Simulation summary

formula  system  method  remark  result
water molecule taken up intact or as two OH groups by an amorphous oxide of indium, gallium and zinc in the atomic ratio 1:1:2  at a site beside a void where it rests at charge 0 as two hydroxyls, with O bonded to Zn at 1.94 Å, Zn at 2.00 Å, In at 2.35 Å, and O bonded to Zn at 2.05 Å, In at 2.21 Å, Fermi level at the conduction band minimum, against water vapour  HSE06  a learned potential made the glass; not checked against measurements, and a related check on crystals missed; without dispersion; one site in one model; includes a lasting rearrangement of the glass  ΔEf (charge 0) -1.45 eV
F on O's site in amorphous In-Ga-Zn oxide (In:Ga:Zn = 2:1:3)  at an O site originally bonded to Zn at 1.98 Å, Zn at 2.08 Å, In at 2.17 Å, In at 2.22 Å, Fermi level at the conduction band minimum, against ½F2 and ½O2  r2SCAN  a learned potential made the glass; not checked against measurements; one site in one model  ΔEf (charge +1) -1.37 eV
AlH(Me-amd) on Ni(111)  Me-amd: N,N'-dimethylacetamidinate  RPBE//rev-vdW-DF2  the same calculation in rev-vdW-DF2 missed its lab check; some starts fell apart, so it may be short-lived  E_form using solid Al and CH4, NH3 and H2 gases as references 4.68 eV
self-trapped holes (peroxide, charge state +2) in amorphous In-Ga-O (In:Ga = 1:2)  arithmetic mean over sites at the VB maximum, EC − EF = 0, reference: pristine film  HSE06  a learned potential made the glass; not checked against measurements, and a related check on crystals missed  ΔEf (charge +2) 3.54 eV
IrOCp adsorbed on Ir(111)  -  r2SCAN+rVV10//rev-vdW-DF2  the same calculation in rev-vdW-DF2 missed its lab check  E_form using solid Ir and CH4, H2O and H2 gases as references 6.07 eV
F occupying the oxygen site in amorphous 3:1:1 In-Ga-Zn oxide  O site with Ga–O = 1.83 Å and In–O = 2.07, 2.20 Å before defect formation, EF = E_CBM, chemical potentials from ½F2 and ½O2  HSE06 (relaxed in HSE06)  a learned potential made the glass; not checked against measurements; one site in one model; includes a lasting rearrangement of the glass  ΔEf (charge -1) 1.37 eV
Ru(10-11) with adsorbed CH3NH  -  optB88-vdW//rev-vdW-DF2  the same calculation in rev-vdW-DF2 missed its lab check  formation energy referenced to gas-phase CH4, NH3 and H2 -0.20 eV
N on O's site in amorphous In-Ga-Zn oxide (In:Ga:Zn = 5:1:3)  at an O site originally bonded to Ga at 1.88 Å, In at 2.16 Å, In at 2.18 Å, In at 2.23 Å, Fermi level at the conduction band minimum, against ½N2 and ½O2  HSE06  a learned potential made the glass; not checked against measurements, and a related check on crystals missed; one site in one model  ΔEf (charge +1) 5.52 eV; ΔEf (charge -1) 4.65 eV
a-InGaZnO4:F_i  at a site where it rests at charge -1 as a fluoride ion, with F bonded to Ga at 2.06 Å, Ga at 2.23 Å, In at 2.24 Å, In at 2.61 Å, Fermi level at the conduction band minimum, against ½F2  HSE06  a learned potential made the glass; not checked against measurements; one site in one model  ΔEf (charge -1) -2.76 eV
Al(CH3)2Cl2(ads) on Al3Ta(110) with Al termination  -  optB88-vdW//rev-vdW-DF2  the same calculation in rev-vdW-DF2 missed its lab check  E_form using solid Al and CH4, HCl and H2 gases as references -3.17 eV
SiCl adsorbed on Cu(111)  -  RPBE//rev-vdW-DF2  the same calculation in rev-vdW-DF2 missed its lab check  formation energy referenced to gas-phase SiH4, HCl and H2 -0.54 eV
Sc(CH3NC(CH3)NCH2) adsorbed on Sc/Si-terminated ScSi(010) (axes c < a < b)  -  optB88-vdW//rev-vdW-DF2  the same calculation in rev-vdW-DF2 missed its lab check  E_form using solid Sc and CH4, NH3 and H2 gases as references 2.62 eV
one added water molecule (whole or as two hydroxyls) in amorphous In-Zn oxide (In:Zn = 2:1)  at a site beside a void where it rests at charge 0 as two hydroxyls, with O bonded to Zn at 2.00 Å, In at 2.17 Å, In at 2.56 Å, and O bonded to Zn at 1.93 Å, Zn at 1.98 Å, In at 2.55 Å, Fermi level at the conduction band minimum, against water vapour  DD-PBE0  a learned potential made the glass; not checked against measurements, and a related check on crystals missed; without dispersion; one site in one model  ΔEf (charge 0) -1.17 eV
CNH adsorbed on Al/Ni-terminated NiAl(110)  -  rev-vdW-DF2  this method missed its lab check  formation energy referenced to gas-phase CH4, NH3 and H2 2.03 eV
F occupying the oxygen site in amorphous 2:1:2 In-Ga-Zn oxide  fourfold O site in the pristine host with Ga at 1.90 Å and Zn at 2.05, 2.05 and 2.05 Å, EF = EC, ½F2 and ½O2 as references  HSE06  a learned potential made the glass; not checked against measurements; one site in one model; in a larger cell the conduction band may take its electrons; includes a lasting rearrangement of the glass  ΔEf (charge -1) 1.23 eV
RhCp adsorbed on Rh(111) precovered with 7.9 CO per nm²  A = 1.01 nm²  r2SCAN+rVV10//rev-vdW-DF2  the same calculation in rev-vdW-DF2 missed its lab check on clean surfaces; the slab's lower magnetic state isn't used  formation energy relative to Rh(s), CH4(g) and H2(g) 5.24 eV; shift in adsorption energy vs. the clean surface (positive if weaker) -0.38 eV